Compound  Space group  Case  Functional  Remark  Result
HfZrO4  Pc  F on O's site next to interstitial H, polar orthorhombic phase, Hf and Zr in alternate (001) planes, charge -1, spin 1/2, on the O site with 1 Hf and 2 Zr at a mean 2.11 Å, about C1 symmetry, nucleus: O with 2 Hf at 2.04 to 2.08 Å, 1 Zr at 2.17 Å and 1 H at 2.32 Å, 3.38 Å from the atom with the most spin  DFT-HSE06  this charge is never the stable one  isotropic hyperfine parameter a for ¹⁷O -12.5 MHz; A_dip(¹⁷O) (A∥ = A_iso + 2A_dip) -4.87 MHz; ¹⁷O nuclear quadrupole coupling e²Qq/h 2.00 MHz; quadrupole asymmetry parameter 0.08; spin density integrated over the atom's Voronoi cell 0.049 electrons; integrated s spin density inside the atomic PAW sphere 0.001 electrons
Nb3B3C  Cmcm, #63  r2SCAN structure, axes c < a < b  LAK + Boltzmann transport with a constant mean free path  the same calculation in r2SCAN missed its lab check; so anisotropic that a polycrystal's value can lie far from the mean  apparent charge-carrier density from the modulus of the mean Hall constant at 295 K 1.35 ×10²² cm⁻³; 295 K Hall mobility per nm of MFP 2.75 cm²/Vs
clean Si0.5Ge0.5(001) 2x1  -  reaction SiH3CH3(g) → SiH2CH3* + H* (dissociative adsorption) at the two atoms of one dimer (bare Si and bare Si), 2.46 nm² cell  rev-vdW-DF2//r²SCAN+rVV10  r2SCAN+rVV10 missed its lab check on barriers; one random arrangement of the alloy  forward reaction barrier from the adsorbed state 0.33 eV; transition state energy with respect to the isolated reactants -0.09 eV; activation energy of the reverse reaction 1.89 eV; overall energy barrier (largest rise from any state to a later one) 0.33 eV
gaseous Ru(allyl)I(CO)  -  name: (allyl)(carbonyl)iodoruthenium  r²SCAN-D4//ωB97X-D3(BJ)  not checked against measurements; probably a little low, as the bonds to iodine come out too short  EA (vertical) 0.92 eV; anion vertical electron detachment energy (VEDE) 2.80 eV
bare copper(111)  -  reaction Hf(NEtMe)4 → C12H31HfN4* + H* (by C-H scission; Hf(NEtMe)4 = tetrakis(ethylmethylamido)hafnium) at a full inhibitor layer of acetic acid (bound by AcOH → C2H3O2* + ½ H2; 6.7 per nm²), 1.48 nm² cell  optB88-vdW//r²SCAN+rVV10  not checked against measurements; a product has no bond to the surface, and might desorb; the inhibitors move aside, over an unknown barrier  reaction energy before product desorption, relative to the separated reactants 0.92 eV
a 3-atom Cu cluster on Ru(0001)  -  unreacted with the surface  r²SCAN+rVV10  this method missed its lab check; the program warned about an electronic state  energy of the heaped or upright form less the flat-lying form 1.70 eV
wurtzite-type CoO(0001) surface with a bridging OH coverage of 5.7 nm⁻² (model of the native oxide of Co)  -  reaction Ru(EtCp)2 → C14H17Ru* + H* (by C-H scission, and then H2O leaves to the gas; Ru(EtCp)2 = bis(ethylcyclopentadienyl)ruthenium) at a full inhibitor layer of aniline (bound by aniline + OH* → C6H6N* + H2O; 3.6 per nm²), less one molecule per cell,, 1.40 nm² cell  rev-vdW-DF2//r²SCAN+rVV10  not checked against measurements; an unconfirmed saddle; the reference layer relaxed to a lower form; this method nearly closes the oxide's gap  TS energy relative to separated reactants 1.05 eV; transition-state energy relative to the adsorbed state 2.05 eV; transition-state energy difference between the inhibited and uninhibited surfaces (inhibited − uninhibited, each at its best site) 0.84 eV
free-standing (101) slab of nonpolar orthorhombic (Pbcn) ZrO2 with 7 cation layers  -  indexed on a 5.0 × 5.6 × 5.2 Å cell, bare  LDA on r²SCAN+rVV10 geometries  not checked against measurements  bulk energy difference ΔE, parent phase minus monoclinic (P21/c) phase 198.1 meV per cation
bcc W  -  He_i diffusion, path: the lowest for long-range travel  RPBE  the same calculation in PBEsol missed its lab check  migration volume ΔV_m = ∂E_m/∂P 0.3 Å^3; lowest slope of migration energy vs. tensile biaxial strain in the (110) plane among hop orientations -40 meV/%; maximum ∂E_m/∂ε_biax over orientations, (110) plane, tensile strain positive 13 meV/%; minimum strain derivative of the migration barrier over orientations, uniaxial stress along [100] (tensile strain positive) -12 meV/%; max. dE_m/dε over orientations (uniaxial stress ∥ [100], tensile ε > 0) 2 meV/%
CaPt5  P6/mmm, #191  -  r²SCAN + Boltzmann transport  this method missed its lab check  phonon-limited electron mean free path at 295 K along the a axis, calculated as ρλ divided by the phonon-limited resistivity 6.96 nm; electron mean free path λ along c at 295 K, from the ρλ product and the phonon-limited resistivity 6.35 nm; λ_e along a (current-weighted, T = 295 K) 7.76 nm; current-weighted electron mean free path along the c axis at 295 K 7.02 nm
SiMe4 adsorbed on bare AlN(10-10)  -  coverage 1.08 per nm², intact  rev-vdW-DF2//r²SCAN+rVV10  not checked against measurements; at best metastable, as a reacted form is lower in r2SCAN+rVV10  adsorption energy, defined as E(adsorbate/surface) − E(surface) − E(free adsorbate) -0.82 eV
Na_i in amorphous ZnSnO3  -  charge +1, Fermi level at mid-gap, mean over cells' lowest sites  PBEsol on r²SCAN geometries  not checked against measurements; a learned potential made the glass  dissolution energy relative to bulk Na -2.76 eV; solution energy relative to a free Na atom -3.92 eV
amorphous Ga2O3  -  Ga atom (bonded to 4 O; 2.76 Å from the defect) at interstitial H (charge -1; as a hydroxyl; nearest metals Ga at 2.4 Å, Ga at 2.4 Å, Ga at 2.8 Å, Ga at 3.2 Å and Ga at 3.4 Å)  HSE06 on r²SCAN geometries  such values missed their lab check; a learned potential made the glass; metals trap two of the electrons, and in HSE06 such forms are almost never as stable as charge +1; includes a lasting rearrangement of the glass  nuclear quadrupole coupling constant C_Q of ⁷¹Ga -7.2 MHz
model 2 of the amorphous HfO2/amorphous SiO2 heterostructure  -  Hf atom (bonded to 6 O at 2.00 to 2.47 Å; 3.4 Å into the amorphous HfO2 from the interface) in a stack  PBEsol ΔSCF on HSE06 geometries  atoms' shifts narrowly missed their lab check; one small model of the interface; the frozen core made Hf's shifts 21% too large in test molecules  Hf 4f BE shift (reference: mean peak position inside the amorphous HfO2 film) 0.45 eV; initial-state Hf 4f core-level shift with respect to the average line position inside the a-HfO2 0.42 eV; final-state term of ΔE_B(Hf 4f) relative to the mean line inside the a-HfO2 0.03 eV
CH2CO adsorbed on the Mo (111) facet  -  -  detailed balance with unit sticking on r²SCAN+rVV10//rev-vdW-DF2  the same calculation in rev-vdW-DF2 missed its lab check on binding energies  common logarithm of the desorption rate coefficient k_des in s⁻¹ at 200 °C -12.9; common logarithm of the desorption rate coefficient k_des in s⁻¹ at 300 °C -7.6; common logarithm of the desorption rate coefficient k_des in s⁻¹ at 400 °C -3.9
diamond cubic Si  Fd-3m  Mn on Si's site, in its lowest form at each charge  DFT-HSE06  -  (1−/2−) level relative to the valence band maximum 0.99 eV; shift per unit pressure of the (-1/-2) defect level measured from the valence band edge, E_T − E_V 7 meV/GPa; pressure derivative of the (-1/-2) level depth below the conduction-band minimum -25 meV/GPa
cubic GaSb  -  Sn_Sb  DD-RSH-CAM  this method missed its lab check  most positive thermodynamically stable charge state 0.00 e; minimum stable charge state -1 e
ZnInGaO4  R3m  vacancy on O's site, ordered model, (1 Ga + 3 In)-coordinated O site, charge +2, no free-carrier scattering, 1e20 defects/cm³, averaged over directions  HSE06 (partly with r²SCAN force constants) + T-matrix and Boltzmann transport  the same calculation in r2SCAN missed its lab check on dopants that give free carriers; the defect's scattering is probably a little low; the real, disordered material conducts heat much less well; probably a little high, from the phonon mesh; a lower structure may have been missed; this charge state may not be the stable one  reduction in lattice thermal conductivity at 300 K 16 %; Δ(1/κ) at 300 K 7.3 m K/kW
gas-phase C2F5COF fragmentation yielding CF2CFO and CF3  -  parent molecule: pentafluoropropionyl fluoride  B2GP-PLYP-D3(BJ)//ωB97X-D3(BJ)  not checked against measurements  ΔE_diss(0 K) 3.51 eV
gaseous SiHI2  -  name: diiodosilyl radical  ωB97X-D3(BJ)  -  harmonic wavenumber of normal mode 1 of 6 in order of increasing frequency 83 1/cm; harmonic wavenumber of normal mode 2 of 6 in order of increasing frequency 346 1/cm; harmonic wavenumber of normal mode 3 of 6 in order of increasing frequency 428 1/cm; harmonic wavenumber of normal mode 4 of 6 in order of increasing frequency 578 1/cm; harmonic wavenumber of normal mode 5 of 6 in order of increasing frequency 717 1/cm; harmonic wavenumber of normal mode 6 of 6 in order of increasing frequency 2213 1/cm
CHCHC* dissociation to CCHC* + H* on CN/Rh(111) with 2.0 CN species/nm²  -  1.01 nm² cell  RPBE//rev-vdW-DF2  not checked against measurements  ΔE_rxn (species adsorbed separately) 0.38 eV
gas-phase dissociative ionization e⁻ + SiHEt2 → SiEt2⁺ + H + 2 e⁻  -  -  CCSD(T)//ωB97X-D3(BJ)  not checked against measurements  thermochemical threshold at 0 K 10.42 eV
r-TiO2 (rutile phase)  -  (101) film strained 25% of the way to the lattice of RuO2, space group P21/c, the ideal rutile cell's axes, single domain at 0 K and fixed strain  DFT (LDA)  the same calculation in r2SCAN+rVV10 missed its lab check; functionals disagree over twofold along one direction; undoped rutile TiO2 comes out much too soft  mean static dielectric constant ε_0 220; static dielectric constant ε_s normal to the film plane 278; total (electronic + ionic) dielectric constant along a 192; static dielectric constant along b 172; ε_c(0) 296
the reaction CH3NCH2* → CH2NCH2* + H* on Al/Co-terminated CoAl(110)  -  -  harmonic transition-state theory on optB88-vdW//rev-vdW-DF2  the same calculation in rev-vdW-DF2 missed its lab check on barriers  log₁₀ of the forward rate constant k_f (s⁻¹) at 200 °C 5.7; log₁₀ of the forward rate constant k_f (s⁻¹) at 300 °C 7.0; log₁₀ of the forward rate constant k_f (s⁻¹) at 400 °C 7.9; log10 of the reverse reaction rate per site in s⁻¹ at unit coverages and 300 °C 5.5; log10 of the reactive uptake coefficient per gas-surface collision at T = 300 °C 0.0